Simulation summary

Formula, Space group, Theory, Remark, Result
AgNiRuF6, P-31c, r2SCAN+U, -, pressure derivative of the band gap -27.5 meV/GPa; calculated volume deformation potential of the band gap a_V 1.44 eV; calculated volume deformation potential of the minimum direct band gap 1.44 eV; fractional change in magnetic moment per fractional change in volume 0.02; bulk modulus of elasticity 52.5 GPa
MgZr4Pd, P4/mmm, DFT-r2SCAN, "metallic, and in good metals electrons carry most of the heat", bulk/shear modulus ratio 2.70; longitudinal wave velocity 4.41 km s⁻¹; shear-wave speed c_s 2.19 km s⁻¹; Debye-averaged speed of sound 2.46 km s⁻¹; Debye temp. 263 K; minimum lattice thermal conductivity κ_min 0.63 W/(m K)